Computed values

| compound | space group | method | remark | result |
|---|---|---|---|---|
| MoW2B6 | No. 166 | WC | - | electronic density of states near the Fermi level (within about 0.4 eV) 0.437 states/eV per atom |
| WCo | No. 51 | HSE06 | - | electronic density of states near the Fermi level (within about 0.4 eV) 0.615 states/eV per atom; max. Γ phonon freq. (computed cell) 261.0 cm^-1 |
| BaHgAsH | No. 129 | HSE03 | doubtful: it relaxed to a cell whose proportions differ from the given one's by over 8% | average volume per atom 23.1 Å³ per atom |
| V4GaSi | P4/mmm | SevenNet-l3i5 (machine-learned potential) | without LO-TO splitting | highest phonon wavenumber at q = 0 (without LO–TO splitting) 310 cm^-1 |